Computed values

## CuMoO4-III (space group P-1)
Boltzmann equation in the hybrid HSE06 results
HSE06 coherence fraction κ$_C$/(κ$_P$ + κ$_C$) at room temperature: 7.00 %
mean fractional phonon linewidth ⟨Γ/ω⟩ at room temperature from HSE06: 2.2 %

## Cu3GeTa2NbO11 (space group C2/c)
Boltzmann equation in the hybrid HSE06 results
HSE06 coherence fraction κ$_C$/(κ$_P$ + κ$_C$) at room temperature: 30 %
ratio of maximum to minimum directional lattice thermal conductivity at room temperature from the Boltzmann transport equation with HSE06: 1.26
lattice thermal conductivity along the least conductive direction at room temperature (BTE, HSE06): 2.32 W/mK
mean fractional phonon linewidth ⟨Γ/ω⟩ at room temperature from HSE06: 3.1 %
orientationally averaged κ$_{ph}$ at room temperature from the BTE with HSE06 force constants: 2.54 W/mK

## La2(SeO3)3 (space group Cc)
Boltzmann equation in the hybrid HSE06 results
HSE06 coherence fraction κ$_C$/(κ$_P$ + κ$_C$) at room temperature: 35 %
ratio of maximum to minimum directional lattice thermal conductivity at room temperature from the Boltzmann transport equation with HSE06: 1.46
lattice thermal conductivity along the least conductive direction at room temperature (BTE, HSE06): 0.86 W/mK
mean fractional phonon linewidth ⟨Γ/ω⟩ at room temperature from HSE06: 4.3 %
orientationally averaged κ$_{ph}$ at room temperature from the BTE with HSE06 force constants: 1.09 W/mK